Simulation summary

crystal	case	theory	remark	reaction energy of the conversion [eV]
clean (10-10) facet of wurtzite-structure ZnO	reaction Zn* + AlCl3(g) → [1 Al in Zn's place, with 1 Cl adsorbed]* + ZnCl2(g) at a top Zn atom (originally bonded to 3 O), cell area 1.34 nm²	RPBE//r2SCAN+rVV10	not checked against measurements	-2.25
clean monoclinic ZrO2(-111) surface	reaction Zr* + 2 BF3(g) → [2 B in Zr's place, with 2 F adsorbed]* + ZrF4(g) at a top Zr atom (originally bonded to 6 O), cell area 1.33 nm²	ωB97M-V//r2SCAN+rVV10	not checked against measurements	-2.20
bare MnO(100) surface	reaction Mn* + BCl3(g) → [1 B in Mn's place, with 1 Cl adsorbed]* + MnCl2(g) at a top Mn atom (originally bonded to 5 O), cell area 1.35 nm²	rev-vdW-DF2//r2SCAN+rVV10	not checked against measurements	-1.67
clean Y2O3(111) slab with the bixbyite structure	reaction Y* + BBr3(g) → [1 B in Y's place]* + YBr3(g) at a top Y atom (originally bonded to 5 O), cell area 1.94 nm²	rev-vdW-DF2//r2SCAN+rVV10	not checked against measurements	0.45
bare MgO(100) surface	reaction Mg* + Ga(CH3)3(g) → [1 Ga in Mg's place, with 1 CH3 adsorbed]* + Mg(CH3)2(g) at a top Mg atom (originally bonded to 5 O), cell area 1.41 nm²	ωB97M-V//r2SCAN+rVV10	not checked against measurements	2.76
clean amorphous Al2O3 surface	reaction Al* + Ga(CH3)3(g) → [1 Ga in Al's place]* + Al(CH3)3(g) at a top Al atom (originally bonded to 3 O), cell area 1.11 nm²	r2SCAN+rVV10	not checked against measurements; one patch of a glass that a learned potential made	2.12
clean amorphous HfO2 surface	reaction Hf* + SiF4(g) → [1 Si in Hf's place]* + HfF4(g) at a top Hf atom (originally bonded to 5 O), cell area 1.19 nm²	r2SCAN+rVV10	not checked against measurements; one patch of a glass that a learned potential made	1.34
bare NiO(100) surface	reaction Ni* + BBr3(g) → [1 B in Ni's place, with 1 Br adsorbed]* + NiBr2(g) at a top Ni atom (originally bonded to 5 O), cell area 1.38 nm²	HSE06-D3(BJ)//r2SCAN+rVV10	not checked against measurements	-0.60
clean h-La2O3(0001)	reaction La* + SiBr4(g) → [1 Si in La's place, with 1 Br adsorbed]* + LaBr3(g) at a top La atom (originally bonded to 6 O), cell area 1.20 nm²	ωB97M-V//r2SCAN+rVV10	not checked against measurements	-1.74
bare β-Ga2O3(010)	reaction Ga* + SiF4(g) → [1 Si in Ga's place, with 1 F adsorbed]* + GaF3(g) at a top Ga atom (originally bonded to 3 O), 1.37 nm² cell	ωB97M-V//r2SCAN+rVV10	not checked against measurements; the surface is metastable, as it has a lower form	0.15
clean In2O3(111) slab with the bixbyite structure	reaction In* + AlCl3(g) → [1 Al in In's place]* + InCl3(g) at a top In atom (originally bonded to 5 O), cell area 1.78 nm²	RPBE//r2SCAN+rVV10	not checked against measurements	-1.10
adsorbate-free rutile-type SnO2(110)	reaction Sn* + NbCl5(g) → [1 Nb in Sn's place, with 1 Cl adsorbed]* + SnCl4(g) at a top Sn atom (originally bonded to 5 O), cell area 1.29 nm²	RPBE//r2SCAN+rVV10	not checked against measurements; sensitive to the slab's thickness	-1.83